Within HSE06 ΔSCF on r2SCAN+rVV10 geometries, a surface N atom (bonded to 2 H and Si, and to Zr of the adsorbate; donating an H bond to N; level with the adsorbate-free surface's top heavy atom; one of 2 alike) beside intact adsorbed ZrCl4 on (10-10) face of beta-Si₃N₄ bearing 4.5 NH₂ and 4.5 NH species per square nanometre (θ = 0.76 nm⁻²) (remark: its lab check passed, but had no case like this) is found to have a binding energy Eb of the nitrogen 1s level with respect to the vacuum level of the surface without adsorbates (calibrated to one measured line) of 402.80 eV and a ΔEB(N 1s) relative to the substrate line of 1.40 eV.